Computed values

SiCH2CHCH2/PtSi(011), Si-terminated, axes b < a < c | rev-vdW-DF2 | nearest-neighbour C_ads–Si_surf distance 1.93 Å | minimum Si(ads)-Si(surf) bond distance 2.46 Å | nearest-neighbour Si_ads–Pt_surf distance 2.50 Å | intramolecular C–H bond length of the adsorbed species 1.10 Å | largest C-C bond length inside the adsorbate 1.56 Å | intramolecular C–Si bond length of the adsorbed species 1.92 Å
a-InGaZnO4 at a low density of 5.24 g/cm³, O atom (bonded to 2 In and 1 Ga; 2.98 Å from the defect) at an O vacancy holding one H (charge +1; as H on metal; the missing O was bonded to 2 In and 2 Zn; nearest metals In at 2.2 Å, Zn at 2.3 Å, Zn at 3.2 Å, In at 3.3 Å and Ga at 3.5 Å) | r²SCAN (remark: not checked against measurements; a learned potential made the glass; includes a lasting rearrangement of the glass; without the cell's charged background, about 0.2 eV higher per unit of positive charge; with the core hole its sign may differ) | initial-state O 1s core-level shift (CLS) from the mean O binding energy in the defect-free film 0.21 eV | initial-state contribution to the O 1s binding energy shift, referenced to the same atom with no defect present -0.06 eV